Computed values

r2SCAN+rVV10 gives the (110) surface of zinc-blende CuCl (F-43m) (remark: perhaps lowered by a distortion) a surface energy per unit area of 0.24 J/m². r2SCAN+rVV10 predicts that the (211) surface of Ga2Se5 (I4/m) has a surface energy per unit area of 0.38 J/m². r2SCAN predicts that a Mg2BiN(0001) slab (P63/mmc, #194) has a surface energy per unit area of 0.76 J/m². r2SCAN predicts that a LiCaPO4(10-11) slab (P31c, #159) (alternate slab termination) has a surface energy per unit area of 0.87 J/m². r2SCAN gives a RaPo(11-28) slab (P63/mmc, #194) a surface energy per unit area of 0.38 J/m². r2SCAN+rVV10 gives a Sr2PH(001) slab (P21/c, #14) a surface energy per unit area of 0.79 J/m². r2SCAN+rVV10 predicts that the (211) surface of chalcopyrite ZnGeSb2 (I-42d) has a surface energy per unit area of 0.73 J/m². r2SCAN+rVV10 predicts that a (101) slab of (ClF2)(PF6) (P-1, #2) (remark: may be polar) has a surface energy per unit area of 0.33 J/m². PBEsol gives the (001) surface of Pd3S (Cmcm) a surface energy per unit area of 1.13 J/m². r2SCAN predicts that a Mg2Sb2Te5(0001) slab (P-3m1, #164) has a surface energy per unit area of 0.04 J/m². r2SCAN predicts that the (111) surface of Mg3Bi2 (Ia-3) has a surface energy per unit area of 0.36 J/m². r2SCAN gives a TlSn2Br5(101) slab (I4/mcm, #140) a surface energy per unit area of 0.11 J/m². r2SCAN gives a TiRuIrAl(111) slab (F-43m, #216) (remark: may be polar) a surface energy per unit area of 3.16 J/m². r2SCAN predicts that a WO3(001) slab (P21/c, #14) has a surface energy per unit area of 0.42 J/m². r2SCAN+rVV10 predicts that a HgZn3BeSe5(032) slab (P1, #1) has a surface energy per unit area of 0.52 J/m². r2SCAN gives an Au3Hg(211) slab (Pm-3m, #221) a surface energy per unit area of 0.64 J/m².